rev-vdW-DF2 on r2SCAN+rVV10 geometries predicts that the reaction P-O + HCl → P-Cl + H-O of one molecule with one P-O bond in Si$_{32}$P$_4$O$_{74}$ supercell representing PSG with Si/P = 8 (at one 1.58 Å bond picked for a low product, with the attacked P bonded to 4 O, and the leaving O to 1 P and 1 Si at an angle of 143° to the bond) (remark: not checked against measurements; the glass is a bond-switching model) has an encounter complex energy relative to the infinitely separated molecule and glass of -0.05 eV.